Simulation summary

When the neutral point defect Mg_In (site 1 of 2) in In4Mg7Sn (space group P-3m1) (48-atom cell, chemical potentials of the pure elements) is calculated with r2SCAN+D3(BJ), the defect formation energy is 0.29 eV.

When the neutral point defect V_Cs in As3CsMg2Zn2 (space group P-4m2) (32-atom cell, chemical potentials of the pure elements) is calculated with AM05 (remark: doubtful: it includes the strain energy of another functional's geometry), the defect formation energy is 2.46 eV.

We ran r2SCAN+rVV10 on the neutral point defect Y_Zr in N8TaY3Zr3 (space group R-3m) (30-atom cell, chemical potentials of the pure elements) and found that its defect formation energy is 0.44 eV.

When a neutral Ag-on-Nb antisite in a sheet of TaNbAgS4 (28-atom cell, from the pure elements) is calculated with optB86b-vdW (remark: doubtful: it includes the strain energy of another functional's geometry), the defect formation energy is 4.54 eV.

When the neutral point defect V_Ge in CoFe4Ge2 (space group R-3m) (28-atom cell, chemical potentials of the pure elements) is calculated with r2SCAN, the defect formation energy is 1.63 eV.

We ran PET-OMat-S (machine-learned potential) on a neutral S vacancy (site 2 of 3) in Ba2VS4 (space group P21/m) (28-atom cell, from the pure elements) and found that its defect formation energy is 3.29 eV.

We ran HSE06 on the neutral point defect Va_Se (next to 1 Hf and 2 Ti) in a sheet of HfSe6TiV (27-atom cell, chemical potentials of the pure elements) (remark: doubtful: it includes the strain energy of another functional's geometry) and found that its defect formation energy is 0.75 eV.

When a neutral Ga-on-Ti antisite in TiPt2Ga (space group Pmmn) (32-atom cell, from the pure elements) is calculated with r2SCAN, the defect formation energy is 1.74 eV.

We ran PBEsol on the neutral point defect V_O in AlBBaF2O3 (space group P63/m) (48-atom cell, chemical potentials of the pure elements) and found that its defect formation energy is 6.17 eV.

We ran rMS-RPBEl on a neutral Si vacancy (6-fold site) in Ni2Si3 (space group P63/mmc) (40-atom cell, Si-rich) (remark: doubtful: it includes the strain energy of another functional's geometry) and found that its defect formation energy is 2.65 eV.

We ran TM on the neutral point defect V_As (site 2 of 2) in AsHf (space group R3m) (28-atom supercell, Hf-rich conditions) (remark: doubtful: it includes the strain energy of another functional's geometry) and found that its defect formation energy is 1.56 eV.

When the neutral point defect V_As in AsKRb2 (space group P63/mmc) (32-atom cell, chemical potentials of the pure elements) is calculated with LDA (remark: doubtful: it includes the strain energy of another functional's geometry), the defect formation energy is 2.14 eV.

When the neutral point defect V_S (3-fold site) in CaCd2Cs2S4 (space group C2/m) (36-atom cell, chemical potentials of the pure elements) is calculated with LDA (remark: doubtful: it includes the strain energy of another functional's geometry), the defect formation energy is 2.60 eV.

When the neutral point defect V_Zn (next to 2 S and 2 Te) in S2TeZn3 (space group Imm2) (30-atom cell, chemical potentials of the pure elements) is calculated with r2SCAN, the defect formation energy is 2.48 eV.

We ran PBEsol on the neutral point defect Ge_Al in AlGeV6 (space group Pm-3) (32-atom cell, chemical potentials of the pure elements) and found that its defect formation energy is -1.01 eV.

When the neutral point defect V_Si (next to 5 Si, 3 Ti and 2 W) in Si8Ti3W (space group C222) (24-atom cell, chemical potentials of the pure elements) is calculated with PET-MAD-S 1.6 (machine-learned potential), the defect formation energy is 1.55 eV.

When the neutral point defect V_Ti (13-fold site) in Al2PTi6 (space group P-62m) (54-atom cell, chemical potentials of the pure elements) is calculated with r2SCAN, the defect formation energy is 3.02 eV.

We ran SevenNet-0 (machine-learned potential) on the neutral point defect Sn_Cu in AuCuIn2Sn4 (space group P3m1) (32-atom cell, chemical potentials of the pure elements) and found that its defect formation energy is 0.36 eV.

When a neutral Sb-on-Ti antisite (13-fold site) in Ti6VSb2 (space group P-62m) (27-atom cell, from the pure elements) is calculated with r2SCAN, the defect formation energy is 1.72 eV.

We ran HSE06 on the neutral point defect Pd_i in Au3Ga4PdY2 (space group P-4m2) (30-atom cell, chemical potentials of the pure elements) (remark: doubtful: it includes the strain energy of another functional's geometry) and found that its defect formation energy is 0.37 eV.

We ran HSE06 on a neutral Sn vacancy in La3RhPt2Sn3 (space group P31m) (27-atom cell, from the pure elements) (remark: doubtful: it includes the strain energy of another functional's geometry) and found that its defect formation energy is 2.66 eV.

When a neutral P-on-As antisite (site 3 of 5) in In2Al5P2As5 (space group Cm) (42-atom cell, from the pure elements) is calculated with r2SCAN+SOC, the defect formation energy is -0.13 eV.

We ran OFR2 on the neutral point defect Al_Ag in AgAl4Cu2Ir (space group P3m1) (32-atom cell, chemical potentials of the pure elements) (remark: doubtful: it includes the strain energy of another functional's geometry) and found that its defect formation energy is -0.05 eV.

We ran HSE06 on the neutral point defect Cu_i in BaBiO6Pt (space group P312) (27-atom cell, chemical potentials of the pure elements) (remark: doubtful: it includes the strain energy of another functional's geometry) and found that its defect formation energy is -4.02 eV.

We ran PBEsol on a neutral N vacancy (site 1 of 2) in Hf8C2N3 (space group C2/m) (26-atom cell, from the pure elements) and found that its defect formation energy is 3.59 eV.

We ran r2SCAN+SOC on the neutral point defect V_Au in AgAu2Mg2 (space group P4/mbm) (30-atom cell, chemical potentials of the pure elements) (remark: doubtful: it includes the strain energy of another functional's geometry) and found that its defect formation energy is 1.00 eV.

We ran MACE-MPA-0 (machine-learned potential) on the neutral point defect V_In in GeInNi (space group F-43m) (24-atom cell, chemical potentials of the pure elements) and found that its defect formation energy is 1.38 eV.

When the neutral point defect V_Te (site 2 of 2) in La8NP3Te4 (space group R-3m) (32-atom cell, chemical potentials of the pure elements) is calculated with r2SCAN, the defect formation energy is 4.18 eV.

When the neutral point defect V_Sn in Cu2SnZr (space group P63/mmc) (32-atom cell, chemical potentials of the pure elements) is calculated with r2SCAN, the defect formation energy is 2.19 eV.

We ran r2SCAN+rVV10 on the neutral point defect V_Bi in Bi2LaLi2Na (space group C2/m) (24-atom cell, chemical potentials of the pure elements) (remark: doubtful: it includes the strain energy of another functional's geometry) and found that its defect formation energy is 3.69 eV.

We ran OFR2 on the neutral point defect Ta_Co (next to 8 Co, 1 Nb and 3 Ta) in Co12NbTa3 (space group P-6m2) (48-atom cell, chemical potentials of the pure elements) (remark: doubtful: it includes the strain energy of another functional's geometry) and found that its defect formation energy is 1.18 eV.

When the neutral point defect Hf_V (site 2 of 2) in Ga6HfV6 (space group Immm) (26-atom cell, chemical potentials of the pure elements) is calculated with PBEsol, the defect formation energy is 0.83 eV.